DFT results

Formula	System	Functional	Remark	Result
α-quartz SiO2(0001) with a geminal silanol density of 9.7 nm⁻²	O atom (bonded to C and Al; accepting an H bond from O) of intact adsorbed AlMe2(OiPr), surface coverage 0.70 nm⁻²	PBEsol ΔSCF on r2SCAN+rVV10 geometries	not checked against measurements	O 1s binding energy shift relative to O bonded to C and Al in gas-phase AlMe2(OiPr) -0.27 eV
amorphous InGaZnO4 (a-InGaZnO4)	O atom (bonded to 1 In, 1 Ga and 2 Zn; 3.92 Å from the defect) at an O vacancy holding one H (charge -1; as H on metal; the missing O was bonded to 1 In, 1 Ga and 2 Zn; nearest metals Ga at 1.7 Å, Zn at 2.0 Å, Zn at 2.4 Å, In at 3.1 Å and Ga at 3.2 Å)	HSE06 on r2SCAN geometries	such values missed their lab check; a learned potential made the glass; it may ionize in a larger cell; metals trap two of the electrons, and in HSE06 such forms are almost never as stable as charge +1	C_Q(¹⁷O) 3.57 MHz